Simulation summary

Calculations on the ligand transfer F* + CCl4 → Cl* + CFCl3, which hands Cl to the added Al atom (originally bonded to 5 F) on α-AlF3(01-12) with one added AlF3 unit (1.92 nm² cell) with r²SCAN+rVV10 (remark: not checked against measurements; includes a rearrangement after desorption) yield an E_des(product) of -0.59 eV.
Calculations on the etch step (*N)2(*NH)SiCl + HF(g) + H2O(g) → (*N)2SiClF···*NH2 + H2O(g) (HF adding across the Si-N back bond (to *NH), with H2O as the proton's relay) on β-Si3N4(0001) with 6.0 NH2 and 6.0 NH per nm² (1.50 nm² cell) with HSE06-D3(BJ)//r²SCAN+rVV10 (remark: not checked against measurements; includes a rearrangement after desorption; other bonds change too) yield an E_des of the gaseous product of -1.14 eV.
With HSE06-D3(BJ)//r²SCAN+rVV10, we obtain for the reaction O-SiH2(NEt2)* + OH → O-SiH(NEt2)(OH)* + H (ligand's substitution by a radical; following O-H* + SiH2(NEt2)2 → O-SiH2(NEt2)* + HNEt2; the grafted Si is bonded to one O of the surface) on α-cristobalite SiO₂(101) with single silanols (one OH per surface Si) at 4.9 per nm² (1.63 nm² supercell) (remark: not checked against measurements; includes a rearrangement after desorption) an energy required to desorb the gaseous product of -0.28 eV.
Calculations on the etch step *In + *AsH2 + HBr(g) → *In-Br + AsH3(g) (HBr turning AsH2 into AsH3; once the site has reacted with 2 HBr) on InAs(110) (clean surface) (cell area 1.57 nm²) with rev-vdW-DF2//r²SCAN+rVV10 (remark: not checked against measurements; a better way to the gas may need less; includes a rearrangement after desorption) yield an E_des of the gaseous product of -0.22 eV.
Calculations on the etch step *AlF2 + *O + HF(g) + HF(g) → *AlF2-F + *O-H + HF(g) (HF splitting its H-F bond over AlF2 and O, with a second HF as the proton's relay) on a-Al₂O₃ (7.2 F/nm²) (site with one Al initially bonded to two F (1.65, 1.72 Å) and two O (1.79, 1.82 Å), cell area 1.11 nm²) with rev-vdW-DF2//r²SCAN+rVV10 (remark: not checked against measurements; a better way to the gas may need less; one patch of a glass that a learned potential made; one site of one small amorphous model; the surface is metastable, as it has a lower form) yield an E_des of the gaseous product of 0.72 eV.
Calculations on the etch step (*Si)SiCl3 + *Si-Cl → *Si-*Si + SiCl4(g), where the two that stay were already bonded before the step (SiCl4 leaving, with a neighbour's Cl; once the site has reacted with 2 Cl2; Ge in place of one of the site's Si neighbours) on Si(100)-(2×1) surface with every surface dimer terminated by one Cl per atom (1.18 nm² supercell) with HSE06-D3(BJ)//r²SCAN+rVV10 (remark: r2SCAN+rVV10 missed its lab check on desorption; a better way to the gas may need less; a ligand bridges two atoms, which the equation doesn't show; includes the strain of a crowded layer; other bonds change too) yield an E_des(product) of 0.43 eV.
With r²SCAN+rVV10, we obtain for the etch step *NH2 + *NH → *N + NH3(g) (NH3 forming from NH2 and a neighbouring NH; once the site has reacted with 3 HCl) on unpassivated ZrN(100) surface (1.36 nm² supercell) (remark: not checked against measurements; its electronic state is in doubt) an E_des(product) of 1.38 eV.
With rev-vdW-DF2//r²SCAN+rVV10, we obtain for the etch step *RuO3 + *F → RuO3F(g) (the Ru is an adatom, and takes F from the terrace) on Ru(10-10) with 1.1 F per nm² on its terrace (0.92 nm² cell) (remark: not checked against measurements; its electronic state is in doubt; r2SCAN+rVV10's magnetism here may be an artefact; the open-shell product is less sure) an E_des(product) of 7.12 eV.